Calculated properties

Calculations on an ordered monolayer of the carboxylic acid C7H5F9O2 (R-COOH → RCOO* + H*, R = 1H,1H,2H,2H-perfluorohexyl, H* on a surface anion) on bare rutile TiO2(110) (2.09 molecules per nm², 2 per cell) with rev-vdW-DF2 (remark: sensitive to the slab's thickness) yield a number of gauche defects in the chains of 0 per cell, a mean molecule–substrate bond count of 2 per molecule and a mean bonding distance between oxygen in the molecule and titanium in the surface of 2.07 Å.

Calculations on an ordered monolayer of the alcohol C4H10O (R-OH → RO* + ½ H2, R = butyl) on clean Au(111) single-crystal surface (3.92 × 10¹⁴ molecules/cm², 2 per cell) with rev-vdW-DF2 (remark: without the herringbone reconstruction) yield a number of gauche defects in the chains of 0 per cell, a mean molecule–substrate bond count of 2.5 per molecule and a mean bonding distance between oxygen in the molecule and gold in the surface of 2.32 Å.

With rev-vdW-DF2, we obtain for an ordered monolayer of the alkyne C6H10 (Si-H* + R-C≡CH → Si-CH=CHR*, R = butyl) on Si(110) with a full monolayer of atomic H in atop positions (4.79 × 10¹⁴ molecules/cm², 2 per cell) a number of gauche defects in the chains of 0 per cell, a mean molecule–substrate bond count of 1 per molecule and a mean bonding distance between carbon in the molecule and silicon in the surface of 1.88 Å.

Calculations on an ordered monolayer of the carboxylic acid C13H26O2 (R-COOH → RCOO* + ½ H2, R = dodecyl) on clean Ir(111) single-crystal surface (3.93 × 10¹⁴ molecules/cm², 1 per cell) with rev-vdW-DF2 yield a number of gauche defects in the chains of 0 per cell, a mean molecule–substrate bond count of 2 per molecule and a mean bonding distance between oxygen in the molecule and iridium in the surface of 2.12 Å.

Calculations on an ordered monolayer of the carboxylic acid C5H10O2 (R-COOH → RCOO* + ½ H2, R = butyl) on bare Ru(10-10) (4.36 molecules per nm², 1 per cell) with rev-vdW-DF2 yield a number of gauche defects in the chains of 0 per cell, a mean molecule–substrate bond count of 2 per molecule and a mean bonding distance between oxygen in the molecule and ruthenium in the surface of 2.06 Å.

With rev-vdW-DF2, we obtain for an ordered monolayer of the phosphonic acid C11H23O3P (R-PO(OH)2 → RPO3H* + H*, R = undec-10-enyl, H* on a surface anion) on pristine m-HfO2(001) (2.53 × 10¹⁴ molecules/cm², 2 per cell) (remark: protons moved, so the layer isn't quite the equation's product; includes a rearrangement of the surface) a number of gauche defects in the chains of 0 per cell, a mean molecule–substrate bond count of 4 per molecule and a mean bonding distance between oxygen in the molecule and hafnium in the surface of 2.25 Å.

Calculations on an ordered monolayer of the phosphonic acid C11H26NO3P (R-PO(OH)2 → RPO3H* + H*, R = 11-aminoundecyl, H* on a surface anion) on clean AlN(10-10) surface (2.59 × 10¹⁴ molecules/cm², 2 per cell) with rev-vdW-DF2 (remark: protons moved, so the layer isn't quite the equation's product) yield a number of gauche defects in the chains of 0 per cell, a mean molecule–substrate bond count of 2 per molecule and a mean bonding distance between oxygen in the molecule and aluminum in the surface of 1.76 Å.

Calculations on an ordered monolayer of the amine C8H19N (R-NH2 → RNH2*, R = octyl) on clean Cu(110) single-crystal surface (4.46 × 10¹⁴ molecules/cm², 2 per cell) with rev-vdW-DF2 yield a number of gauche defects in the chains of 0 per cell, a mean molecule–substrate bond count of 1 per molecule and a mean bonding distance between nitrogen in the molecule and copper in the surface of 2.12 Å.

With rev-vdW-DF2, we obtain for an ordered monolayer of the silanetriol C12H28O3Si (O-H* + R-Si(OH)3 → O-Si(OH)2R* + H2O, R = dodecyl) on hydroxylated monoclinic ZrO2(-111), with 4.5 bridging OH per nm² (4.51 molecules per nm², 2 per cell) (remark: the silanes aren't cross-linked; includes a rearrangement of the surface) a number of gauche defects in the chains of 0 per cell, a mean molecule–substrate bond count of 2.5 per molecule, a mean bonding distance between silicon in the molecule and oxygen in the surface of 1.76 Å and a mean bonding distance between oxygen in the molecule and zirconium in the surface of 2.27 Å.

Calculations on an ordered monolayer of the alkene C12H7F17 (Ge-H* + R-CH=CH2 → Ge-CH2CH2R*, R = 1H,1H,2H,2H-perfluorodecyl) on Ge(111) with a full monolayer of atomic H in atop positions (2.41 × 10¹⁴ molecules/cm², 1 per cell) with rev-vdW-DF2 yield a number of gauche defects in the chains of 0 per cell, a mean molecule–substrate bond count of 1 per molecule and a C(molecule)–Ge(surface) bond length of 2.01 Å.

Calculations on an ordered monolayer of the amine C10H6F17N (R-NH2 → RNH2*, R = 1H,1H,2H,2H-perfluorodecyl) on bare CoSi2(111), ending in a Si-Co-Si trilayer (2.73 molecules per nm², 1 per cell) with rev-vdW-DF2 yield a number of gauche defects in the chains of 0 per cell, a mean molecule–substrate bond count of 1 per molecule and a N(molecule)–Si(surface) bond length of 2.00 Å.

Calculations on an ordered monolayer of the phosphonic acid C10H6F17O3P (R-PO(OH)2 → RPO3H* + ½ H2, R = 1H,1H,2H,2H-perfluorodecyl) on bare WC(0001), ending in W (2.28 × 10¹⁴ molecules/cm², 1 per cell) with rev-vdW-DF2 yield a number of gauche defects in the chains of 1 per cell, a mean molecule–substrate bond count of 3 per molecule and a mean bonding distance between oxygen in the molecule and tungsten in the surface of 2.26 Å.